| formula | case | method | remark | isotropic hyperfine constant a(²⁹Si) [MHz] | b(²⁹Si) (A∥ = a + 2b) [MHz] |
|---|---|---|---|---|---|
| Si | Sn_Si–In_Si center, charge 0, spin 1/2, about C3v symmetry, nucleus: Si with 4 Si at 2.35 to 2.36 Å, 5.86 Å from the atom with the most spin, mean of 3 alike | HSE06 | the isotropic part lacks core polarization | -6.50 | -2.08 |